First-principles data

According to PBEsol, HgGaSbTe (No. 160) (remark: without LO-TO splitting) has a maximum zone-center phonon frequency (no LO-TO splitting) of 207 1/cm.